DFT results

[LDA] PtSnS2Se2 (No. 156), P_S center (next to 3 Pt), sublattice concentration 1/8 (remark: doubtful): total magnetization of the cell = 0.290 μ_B, maximum spin magnetic moment on a single atom = 0.064 μ_B
[AM05] B3As2Sb (No. 156), neutral V_As center (site 1 of 2), 24-atom simulation cell: total magnetization of the cell = 1 μ_B, maximum spin magnetic moment on a single atom = 0.529 μ_B
[GGA-PBEsol] osbornite (TiN), (001) surface, 10.5 Å thick: surface formation energy = 1.50 J m-2
[RPBE] In2GaP3 (Imm2), Ge substituting for Ga, 1 in 5: calculated largest gap near E_F = 0.401 eV, calculated E_LUMO − E_HOMO = 0.000 eV
[r²SCAN] SnGaCu6 (No. 187), neutral H_i center, 24-atom simulation cell: maximum host-atom displacement = 0.048 Å
[GGA-PBE] Al9AuCoCa (No. 187), neutral Co_i center, relative to the pure elements, supercell of 24 atoms: defect formation enthalpy ΔH_f = 0.05 eV
[GGA-PBEsol] Be2Na2RbCsF8 (No. 143): polycrystalline shear modulus in the Voigt-Reuss-Hill approximation = 9.05 GPa, Hill-averaged Young's modulus = 24.31 GPa, largest normal-mode wavenumber at the simulation cell's Brillouin-zone center = 837.2 cm-1, enthalpy of mixing ΔH_mix from the P63 end members RbNaBeF4 and CsNaBeF4 = 1.465 meV atom⁻¹, Poisson's ratio (Hill) = 0.343, aggregate compressional wave velocity V_P = 3.537 km s⁻¹
[LDA] LaYSi2O7 (No. 5): lattice parameter a = 7.028 Å, length of lattice vector b = 9.041 Å, lattice parameter c = 4.695 Å, calculated density = 4.486 g/cm³, mean distance to the closest neighbouring atom = 1.747 Å, mean interatomic distance between lanthanum and its 6 nearest neighbouring atoms = 2.400 Å
[r²SCAN] Ti2CGe MAX phase (No. 194), neutral V_C center, 32-atom simulation cell: N(E) within ~0.4 eV of E_F = 0.472 states/eV per atom
[GGA-PBE] W2Ti (No. 65): N(E) within ~0.4 eV of E_F = 0.938 states/eV per atom
[GGA-PBEsol] CdPbTe2 (No. 166) (remark: doubtful): N(E) within ~0.4 eV of E_F = 0.151 states/eV per atom
[optB88-vdW] Sn2GeC (P-4m2): N(E) within ~0.4 eV of E_F = 0.196 states/eV per atom
[r²SCAN] ZnHgCdS3 (No. 8), Cl_S center (next to 3 Cd and 1 Hg), sublattice concentration 1/18: lattice parameter a = 13.42 Å, length of lattice vector b = 4.036 Å, lattice parameter c = 11.68 Å, mean distance between the dopant and its 4 nearest neighbours = 2.791 Å, relative variation of the volume per atom = 1.789 %
[non-SCC DFTB+LJ (tight binding)] 3R-MoS2 (No. 160), atomically thin sheet, 5 ML: orientationally averaged effective hole mass (harmonic average) = 0.574 mₑ
[GGA-PBEsol] NiAs-type CrSb (P63/mmc): magnetization M = 1.40 μB per atom
[PET-OMAD-S (machine-learned potential)] Mo (Im-3m), (001) surface, 6.3 Å film: surface formation energy = 3.52 J m-2 [experiment: Mo (Im-3m): mean surface energy = 1.96 J/m² (solid at melting point)]
[GGA-PBEsol] ZrHfGe2O8 (No. 82), neutral V_Ge center (site 2 of 2), 24-atom simulation cell: total magnetization of the cell = 3.995 μ_B, maximum spin magnetic moment on a single atom = 0.580 μ_B
[HSEsol] Pb3Cd2Se5 (C2/m), (010) surface, 9.0 Å film: valence band maximum below the vacuum level = 5.21 eV
[GGA-PBEsol] ordered Mg0.5Zn0.5O (No. 156), neutral V_Zn center (site 1 of 3), relative to the pure elements, supercell of 48 atoms: defect formation enthalpy ΔH_f = 5.31 eV
[GGA-PBE] Ge4H, atomically thin sheet, F substitution at the outermost H sites: work function Φ = 7.05 eV
[GGA-PBEsol] W2MoSi6 (C222), V substituting for Mo, 1 in 4: substitution energy E_sub = -0.28 eV
[r²SCAN] Zn5Cd2O7 (No. 160), neutral V_Zn center (site 2 of 5), 42-atom simulation cell: maximum spin magnetic moment on a single atom = 0.385 μ_B
[PBE+D3(BJ)] MoTa4S10 (No. 8): lattice parameter a = 27.33 Å, length of lattice vector b = 3.270 Å, lattice parameter c = 6.236 Å, calculated density = 6.864 g/cm³, mean distance to the closest neighbouring atom = 2.444 Å, lattice angle β of the conventional cell = 98.11 deg
[WC] InGaAsSb (No. 160), (11-20) surface, 6.6 Å thick: electron affinity (EA) = 4.51 eV